First-principles data

Compound; Symmetry; Case; lab value; Theory; Remark; Result
monoclinic YAM; P2_1/c; temperature: 300; -; Boltzmann equation in PET-MAD, on a structure that the potential relaxed and DFT didn't; -; "isotropic average of the lattice thermal conductivity κl at 300 K from MLP-based BTE calculations 3.11 W/m·K; largest eigenvalue of the κl tensor at 300 K (MLIP + BTE) 3.80 W/m·K; lattice thermal conductivity along the least conductive direction at 300 K (BTE, machine-learned potential) 2.55 W/m·K; max/min LTC anisotropy at 300 K (MLIP-BTE) 1.49; Tr(κL)/3 of the isotope-pure crystal at 300 K from the phonon Boltzmann equation with an ML interatomic potential 3.11 W/m·K; mean relative phonon linewidth at 300 K (BTE, machine-learning potential) 2.59 %"
orthorhombic NiPtS2; Pmm2; temperature: 300; -; Boltzmann equation in PET-MAD, on a structure that the potential relaxed and DFT didn't; -; "isotropic average of the lattice thermal conductivity κl at 300 K from MLP-based BTE calculations 24.58 W/m·K; largest eigenvalue of the κl tensor at 300 K (MLIP + BTE) 30.26 W/m·K; lattice thermal conductivity along the least conductive direction at 300 K (BTE, machine-learned potential) 19.99 W/m·K; max/min LTC anisotropy at 300 K (MLIP-BTE) 1.51; Tr(κL)/3 of the isotope-pure crystal at 300 K from the phonon Boltzmann equation with an ML interatomic potential 25.39 W/m·K; mean relative phonon linewidth at 300 K (BTE, machine-learning potential) 0.42 %"
Mg3VO4; Pm-3m; temperature: 300; -; Boltzmann equation in PET-OMat, on a structure that the potential relaxed and DFT didn't; without scattering by spins; "isotropic average of the lattice thermal conductivity κl at 300 K from MLP-based BTE calculations 26.89 W/m·K; largest eigenvalue of the κl tensor at 300 K (MLIP + BTE) 26.89 W/m·K; lattice thermal conductivity along the least conductive direction at 300 K (BTE, machine-learned potential) 26.89 W/m·K; max/min LTC anisotropy at 300 K (MLIP-BTE) 1.00; Tr(κL)/3 of the isotope-pure crystal at 300 K from the phonon Boltzmann equation with an ML interatomic potential 27.87 W/m·K; MLIP lattice thermal conductivity in the a direction at 300 K from the phonon BTE 26.89 W/m·K"
orthorhombic CsSn3BiSb2; Pnma; temperature: 300; -; Boltzmann equation in PET-MAD, on a structure that the potential relaxed and DFT didn't; -; "isotropic average of the lattice thermal conductivity κl at 300 K from MLP-based BTE calculations 0.71 W/m·K; largest eigenvalue of the κl tensor at 300 K (MLIP + BTE) 1.49 W/m·K; lattice thermal conductivity along the least conductive direction at 300 K (BTE, machine-learned potential) 0.28 W/m·K; max/min LTC anisotropy at 300 K (MLIP-BTE) 5.33; Tr(κL)/3 of the isotope-pure crystal at 300 K from the phonon Boltzmann equation with an ML interatomic potential 0.72 W/m·K; mean relative phonon linewidth at 300 K (BTE, machine-learning potential) 1.79 %"
monoclinic In7As5S3; Cm; temperature: 300, grain: 50; -; Boltzmann equation in PET-MAD, on a structure that the potential relaxed and DFT didn't; -; "isotropic average of the lattice thermal conductivity κl at 300 K from MLP-based BTE calculations 6.83 W/m·K; largest eigenvalue of the κl tensor at 300 K (MLIP + BTE) 7.41 W/m·K; lattice thermal conductivity along the least conductive direction at 300 K (BTE, machine-learned potential) 5.72 W/m·K; max/min LTC anisotropy at 300 K (MLIP-BTE) 1.30; Tr(κL)/3 of the isotope-pure crystal at 300 K from the phonon Boltzmann equation with an ML interatomic potential 6.84 W/m·K; mean relative phonon linewidth at 300 K (BTE, machine-learning potential) 1.33 %"
monoclinic GeSi2N4; Pm; temperature: 300; -; Boltzmann equation in PET-MAD, on a structure that the potential relaxed and DFT didn't; -; "isotropic average of the lattice thermal conductivity κl at 300 K from MLP-based BTE calculations 76.86 W/m·K; Tr(κL)/3 of the isotope-pure crystal at 300 K from the phonon Boltzmann equation with an ML interatomic potential 85.37 W/m·K; mean relative phonon linewidth at 300 K (BTE, machine-learning potential) 0.20 %; κC/(κP + κC) at 300 K (phonon BTE, ML potential) 0.00 %; relative contribution of four-phonon processes to the scattering of heat-carrying modes at 300 K, from the Boltzmann transport equation with a machine-learned potential 3.0 %; phonon mean free path at 50% cumulative lattice thermal conductivity at 300 K (BTE, machine-learning potential) 177.3 nm"
ZnAl4S7; C2; temperature: 300; -; Boltzmann equation in PET-MAD, on a structure that the potential relaxed and DFT didn't; -; "isotropic average of the lattice thermal conductivity κl at 300 K from MLP-based BTE calculations 10.73 W/m·K; largest eigenvalue of the κl tensor at 300 K (MLIP + BTE) 12.29 W/m·K; lattice thermal conductivity along the least conductive direction at 300 K (BTE, machine-learned potential) 9.58 W/m·K; max/min LTC anisotropy at 300 K (MLIP-BTE) 1.28; Tr(κL)/3 of the isotope-pure crystal at 300 K from the phonon Boltzmann equation with an ML interatomic potential 10.99 W/m·K; mean relative phonon linewidth at 300 K (BTE, machine-learning potential) 0.77 %"
RbGeB3; R-3m; temperature: 300; -; Boltzmann equation in PET-MAD, on a structure that the potential relaxed and DFT didn't; -; "isotropic average of the lattice thermal conductivity κl at 300 K from MLP-based BTE calculations 11.26 W/m·K; largest eigenvalue of the κl tensor at 300 K (MLIP + BTE) 14.65 W/m·K; lattice thermal conductivity along the least conductive direction at 300 K (BTE, machine-learned potential) 4.48 W/m·K; max/min LTC anisotropy at 300 K (MLIP-BTE) 3.27; Tr(κL)/3 of the isotope-pure crystal at 300 K from the phonon Boltzmann equation with an ML interatomic potential 12.23 W/m·K; mean relative phonon linewidth at 300 K (BTE, machine-learning potential) 0.62 %"
monoclinic LiAg3Mn2O6; C2/m; temperature: 300, grain: 50; -; Boltzmann equation in PET-OMat, on a structure that the potential relaxed and DFT didn't; -; "isotropic average of the lattice thermal conductivity κl at 300 K from MLP-based BTE calculations 16.06 W/m·K; largest eigenvalue of the κl tensor at 300 K (MLIP + BTE) 21.71 W/m·K; lattice thermal conductivity along the least conductive direction at 300 K (BTE, machine-learned potential) 12.82 W/m·K; max/min LTC anisotropy at 300 K (MLIP-BTE) 1.69; Tr(κL)/3 of the isotope-pure crystal at 300 K from the phonon Boltzmann equation with an ML interatomic potential 16.26 W/m·K; mean relative phonon linewidth at 300 K (BTE, machine-learning potential) 1.46 %"
monoclinic MnPt2GeO6; P2/m; temperature: 300; -; Boltzmann equation in PET-OMat, on a structure that the potential relaxed and DFT didn't; -; "isotropic average of the lattice thermal conductivity κl at 300 K from MLP-based BTE calculations 15.34 W/m·K; largest eigenvalue of the κl tensor at 300 K (MLIP + BTE) 16.83 W/m·K; lattice thermal conductivity along the least conductive direction at 300 K (BTE, machine-learned potential) 13.02 W/m·K; max/min LTC anisotropy at 300 K (MLIP-BTE) 1.29; Tr(κL)/3 of the isotope-pure crystal at 300 K from the phonon Boltzmann equation with an ML interatomic potential 15.44 W/m·K; mean relative phonon linewidth at 300 K (BTE, machine-learning potential) 1.54 %"
orthorhombic Bi2TeO6; Pbca; temperature: 300; -; Boltzmann equation in PET-MAD, on a structure that the potential relaxed and DFT didn't; -; "isotropic average of the lattice thermal conductivity κl at 300 K from MLP-based BTE calculations 2.98 W/m·K; largest eigenvalue of the κl tensor at 300 K (MLIP + BTE) 3.94 W/m·K; lattice thermal conductivity along the least conductive direction at 300 K (BTE, machine-learned potential) 1.59 W/m·K; max/min LTC anisotropy at 300 K (MLIP-BTE) 2.47; Tr(κL)/3 of the isotope-pure crystal at 300 K from the phonon Boltzmann equation with an ML interatomic potential 2.98 W/m·K; mean relative phonon linewidth at 300 K (BTE, machine-learning potential) 2.66 %"
tetragonal MgRuGe; I4mm; temperature: 300; -; Boltzmann equation in PET-MAD, on a structure that the potential relaxed and DFT didn't; -; "isotropic average of the lattice thermal conductivity κl at 300 K from MLP-based BTE calculations 9.41 W/m·K; largest eigenvalue of the κl tensor at 300 K (MLIP + BTE) 11.48 W/m·K; lattice thermal conductivity along the least conductive direction at 300 K (BTE, machine-learned potential) 5.27 W/m·K; max/min LTC anisotropy at 300 K (MLIP-BTE) 2.18; Tr(κL)/3 of the isotope-pure crystal at 300 K from the phonon Boltzmann equation with an ML interatomic potential 9.87 W/m·K; mean relative phonon linewidth at 300 K (BTE, machine-learning potential) 1.01 %"
monoclinic Zr4O5N2; Cc; temperature: 300; -; Boltzmann equation in PET-MAD, on a structure that the potential relaxed and DFT didn't; -; "isotropic average of the lattice thermal conductivity κl at 300 K from MLP-based BTE calculations 7.21 W/m·K; largest eigenvalue of the κl tensor at 300 K (MLIP + BTE) 8.02 W/m·K; lattice thermal conductivity along the least conductive direction at 300 K (BTE, machine-learned potential) 6.68 W/m·K; max/min LTC anisotropy at 300 K (MLIP-BTE) 1.20; Tr(κL)/3 of the isotope-pure crystal at 300 K from the phonon Boltzmann equation with an ML interatomic potential 7.24 W/m·K; mean relative phonon linewidth at 300 K (BTE, machine-learning potential) 2.31 %"
tetragonal CuZnO2; P4_2/mmc; temperature: 300; -; Boltzmann equation in PET-OMat, on a structure that the potential relaxed and DFT didn't; without scattering by spins; "isotropic average of the lattice thermal conductivity κl at 300 K from MLP-based BTE calculations 17.56 W/m·K; largest eigenvalue of the κl tensor at 300 K (MLIP + BTE) 20.86 W/m·K; lattice thermal conductivity along the least conductive direction at 300 K (BTE, machine-learned potential) 10.97 W/m·K; max/min LTC anisotropy at 300 K (MLIP-BTE) 1.90; Tr(κL)/3 of the isotope-pure crystal at 300 K from the phonon Boltzmann equation with an ML interatomic potential 18.20 W/m·K; MLIP lattice thermal conductivity in the a direction at 300 K from the phonon BTE 20.86 W/m·K"
tetragonal Pd3Pt3TeSe4S; P4_2; temperature: 300; -; Boltzmann equation in PET-MAD, on a structure that the potential relaxed and DFT didn't; -; "isotropic average of the lattice thermal conductivity κl at 300 K from MLP-based BTE calculations 3.90 W/m·K; largest eigenvalue of the κl tensor at 300 K (MLIP + BTE) 4.01 W/m·K; lattice thermal conductivity along the least conductive direction at 300 K (BTE, machine-learned potential) 3.68 W/m·K; max/min LTC anisotropy at 300 K (MLIP-BTE) 1.09; Tr(κL)/3 of the isotope-pure crystal at 300 K from the phonon Boltzmann equation with an ML interatomic potential 3.95 W/m·K; mean relative phonon linewidth at 300 K (BTE, machine-learning potential) 0.64 %"
trigonal LiLuPt3Be13; P3m1; temperature: 300; -; Boltzmann equation in PET-MAD, on a structure that the potential relaxed and DFT didn't; -; "isotropic average of the lattice thermal conductivity κl at 300 K from MLP-based BTE calculations 3.60 W/m·K; largest eigenvalue of the κl tensor at 300 K (MLIP + BTE) 4.09 W/m·K; lattice thermal conductivity along the least conductive direction at 300 K (BTE, machine-learned potential) 2.63 W/m·K; max/min LTC anisotropy at 300 K (MLIP-BTE) 1.55; Tr(κL)/3 of the isotope-pure crystal at 300 K from the phonon Boltzmann equation with an ML interatomic potential 3.62 W/m·K; mean relative phonon linewidth at 300 K (BTE, machine-learning potential) 1.85 %"
trigonal GaAlAsP; P3m1; temperature: 300; -; Boltzmann equation in PET-MAD, on a structure that the potential relaxed and DFT didn't; -; "isotropic average of the lattice thermal conductivity κl at 300 K from MLP-based BTE calculations 29.37 W/m·K; largest eigenvalue of the κl tensor at 300 K (MLIP + BTE) 36.03 W/m·K; lattice thermal conductivity along the least conductive direction at 300 K (BTE, machine-learned potential) 16.05 W/m·K; max/min LTC anisotropy at 300 K (MLIP-BTE) 2.25; Tr(κL)/3 of the isotope-pure crystal at 300 K from the phonon Boltzmann equation with an ML interatomic potential 29.72 W/m·K; mean relative phonon linewidth at 300 K (BTE, machine-learning potential) 0.46 %"
tetragonal CeHf7O16; P-42m; temperature: 300; -; Boltzmann equation in PET-OMat, on a structure that the potential relaxed and DFT didn't; -; "isotropic average of the lattice thermal conductivity κl at 300 K from MLP-based BTE calculations 7.72 W/m·K; largest eigenvalue of the κl tensor at 300 K (MLIP + BTE) 9.39 W/m·K; lattice thermal conductivity along the least conductive direction at 300 K (BTE, machine-learned potential) 4.38 W/m·K; max/min LTC anisotropy at 300 K (MLIP-BTE) 2.15; Tr(κL)/3 of the isotope-pure crystal at 300 K from the phonon Boltzmann equation with an ML interatomic potential 7.74 W/m·K; mean relative phonon linewidth at 300 K (BTE, machine-learning potential) 2.12 %"
rhombohedral Zn3InPSe3; R3m; temperature: 300; -; Boltzmann equation in PET-MAD, on a structure that the potential relaxed and DFT didn't; -; "isotropic average of the lattice thermal conductivity κl at 300 K from MLP-based BTE calculations 14.45 W/m·K; largest eigenvalue of the κl tensor at 300 K (MLIP + BTE) 15.61 W/m·K; lattice thermal conductivity along the least conductive direction at 300 K (BTE, machine-learned potential) 12.13 W/m·K; max/min LTC anisotropy at 300 K (MLIP-BTE) 1.29; Tr(κL)/3 of the isotope-pure crystal at 300 K from the phonon Boltzmann equation with an ML interatomic potential 15.18 W/m·K; mean relative phonon linewidth at 300 K (BTE, machine-learning potential) 0.89 %"
NiAl2O4; P4122; temperature: 300; -; Boltzmann equation in PET-OMat, on a structure that the potential relaxed and DFT didn't; -; "isotropic average of the lattice thermal conductivity κl at 300 K from MLP-based BTE calculations 28.42 W/m·K; largest eigenvalue of the κl tensor at 300 K (MLIP + BTE) 30.50 W/m·K; lattice thermal conductivity along the least conductive direction at 300 K (BTE, machine-learned potential) 27.37 W/m·K; max/min LTC anisotropy at 300 K (MLIP-BTE) 1.11; Tr(κL)/3 of the isotope-pure crystal at 300 K from the phonon Boltzmann equation with an ML interatomic potential 28.95 W/m·K; mean relative phonon linewidth at 300 K (BTE, machine-learning potential) 0.70 %"
Bi2MnO4; P21/c; temperature: 300; -; Boltzmann equation in PET-OMat, on a structure that the potential relaxed and DFT didn't; -; "isotropic average of the lattice thermal conductivity κl at 300 K from MLP-based BTE calculations 1.11 W/m·K; largest eigenvalue of the κl tensor at 300 K (MLIP + BTE) 1.60 W/m·K; lattice thermal conductivity along the least conductive direction at 300 K (BTE, machine-learned potential) 0.85 W/m·K; max/min LTC anisotropy at 300 K (MLIP-BTE) 1.89; Tr(κL)/3 of the isotope-pure crystal at 300 K from the phonon Boltzmann equation with an ML interatomic potential 1.11 W/m·K; mean relative phonon linewidth at 300 K (BTE, machine-learning potential) 5.10 %"
tetragonal RbMoSbO6; P4_1; temperature: 300; -; Boltzmann equation in PET-MAD, on a structure that the potential relaxed and DFT didn't; -; "isotropic average of the lattice thermal conductivity κl at 300 K from MLP-based BTE calculations 1.23 W/m·K; largest eigenvalue of the κl tensor at 300 K (MLIP + BTE) 1.26 W/m·K; lattice thermal conductivity along the least conductive direction at 300 K (BTE, machine-learned potential) 1.21 W/m·K; max/min LTC anisotropy at 300 K (MLIP-BTE) 1.04; Tr(κL)/3 of the isotope-pure crystal at 300 K from the phonon Boltzmann equation with an ML interatomic potential 1.23 W/m·K; mean relative phonon linewidth at 300 K (BTE, machine-learning potential) 3.50 %"
tetragonal Zn3Ga2Ge3N8; P-4; temperature: 300; -; Boltzmann equation in PET-MAD, on a structure that the potential relaxed and DFT didn't; -; "isotropic average of the lattice thermal conductivity κl at 300 K from MLP-based BTE calculations 68.28 W/m·K; largest eigenvalue of the κl tensor at 300 K (MLIP + BTE) 68.84 W/m·K; lattice thermal conductivity along the least conductive direction at 300 K (BTE, machine-learned potential) 67.16 W/m·K; max/min LTC anisotropy at 300 K (MLIP-BTE) 1.02; Tr(κL)/3 of the isotope-pure crystal at 300 K from the phonon Boltzmann equation with an ML interatomic potential 75.01 W/m·K; mean relative phonon linewidth at 300 K (BTE, machine-learning potential) 0.48 %"
orthorhombic BaFeN3; Cmcm; temperature: 300; -; Boltzmann equation in PET-OMat, on a structure that the potential relaxed and DFT didn't; -; "isotropic average of the lattice thermal conductivity κl at 300 K from MLP-based BTE calculations 4.34 W/m·K; largest eigenvalue of the κl tensor at 300 K (MLIP + BTE) 6.15 W/m·K; lattice thermal conductivity along the least conductive direction at 300 K (BTE, machine-learned potential) 2.57 W/m·K; max/min LTC anisotropy at 300 K (MLIP-BTE) 2.39; Tr(κL)/3 of the isotope-pure crystal at 300 K from the phonon Boltzmann equation with an ML interatomic potential 4.36 W/m·K; mean relative phonon linewidth at 300 K (BTE, machine-learning potential) 2.10 %"
tetragonal hafnia; P4_2/mnm; temperature: 300; HfO2 (monoclinic, P21/c): thermal conductivity = 1.14 W/(m K); Boltzmann equation in PET-OMat, on a structure that the potential relaxed and DFT didn't; -; "isotropic average of the lattice thermal conductivity κl at 300 K from MLP-based BTE calculations 21.24 W/m·K; largest eigenvalue of the κl tensor at 300 K (MLIP + BTE) 26.92 W/m·K; lattice thermal conductivity along the least conductive direction at 300 K (BTE, machine-learned potential) 18.40 W/m·K; max/min LTC anisotropy at 300 K (MLIP-BTE) 1.46; Tr(κL)/3 of the isotope-pure crystal at 300 K from the phonon Boltzmann equation with an ML interatomic potential 21.35 W/m·K; mean relative phonon linewidth at 300 K (BTE, machine-learning potential) 1.61 %"
Be2GeSiN4; I-4; temperature: 300; -; Boltzmann equation in PET-MAD, on a structure that the potential relaxed and DFT didn't; -; "isotropic average of the lattice thermal conductivity κl at 300 K from MLP-based BTE calculations 85.89 W/m·K; largest eigenvalue of the κl tensor at 300 K (MLIP + BTE) 89.16 W/m·K; lattice thermal conductivity along the least conductive direction at 300 K (BTE, machine-learned potential) 84.25 W/m·K; max/min LTC anisotropy at 300 K (MLIP-BTE) 1.06; Tr(κL)/3 of the isotope-pure crystal at 300 K from the phonon Boltzmann equation with an ML interatomic potential 99.17 W/m·K; mean relative phonon linewidth at 300 K (BTE, machine-learning potential) 0.22 %"